Simulation summary

With HSE06, we obtain for the (11-20) facet of hexagonal SrPdTe (P-6m2) (9.2 Å thick layer) a computed minimum direct band gap of 1.287 eV.